{"compound": "KAgTiF6", "space_group": "P312", "method": "r²SCAN", "density [g/cm³]": 3.312, "mean distance to the nearest neighbour [Å]": 2.030, "lattice constant a [Å]": 5.915, "mean distance from the Ti site to its 6 nearest neighbours [Å]": 1.877}
{"compound": "BaCu2Ga", "space_group": "R-3m", "method": "r²SCAN", "phonon-limited resistivity at 300 K [μΩ cm]": 22.3}
{"compound": "Cs2LiYI6", "space_group": "Fm-3m", "method": "N12", "formation energy [eV/atom]": -1.38}
{"compound": "LuInP2O8", "space_group": "I-4m2", "method": "LAK", "volume [Å³/atom]": 11.4}
{"compound": "K3AuS2", "space_group": "R-3c", "method": "r²SCAN+D3(BJ)-ATM", "remark": "doubtful", "hole mass (harmonic mean over directions) [m_e]": 3.157}
{"compound": "ordered ZnSe0.75Te0.25", "space_group": "Cm", "method": "GGA-PBEsol", "mean electron effective mass [m_e]": 0.09}
{"compound": "Au2Pd3In", "space_group": "P-6m2", "method": "GGA-PBEsol", "calculated band gap [eV]": 0.00}
{"compound": "ordered Hf0.5Zr0.5V5", "space_group": "C2/m", "system": "under biaxial strain of +1.6% in the (001) plane", "method": "MACE-MPA-0 (machine-learned potential)", "remark": "without LO-TO splitting", "highest zone-center phonon frequency [cm-1]": 249}
{"compound": "Mg2Pb2SnS5", "space_group": "R3m", "method": "MS0", "remark": "doubtful: it includes the strain energy of another functional's geometry", "formation energy [eV/atom]": -0.83}
{"compound": "YAsO2S", "space_group": "P3m1", "method": "r²SCAN", "remark": "doubtful", "hole mass (harmonic mean over directions) [m_e]": 1.018}
{"compound": "Ca2AsH", "space_group": "P-3m1", "method": "GGA-PBEsol", "volume [Å³/atom]": 24.3}
{"compound": "HfRuCuSi2", "space_group": "I-4m2", "method": "GGA-PBEsol", "density of states within about 0.2 eV of the Fermi level [states/eV per atom]": 0.650, "shear modulus (Hill average) [GPa]": 70.19, "Young's modulus (Hill average) [GPa]": 187.5, "elastic constant C11 [GPa]": 239.3, "elastic constant C12 [GPa]": 161.4, "elastic constant C13 [GPa]": 155.5}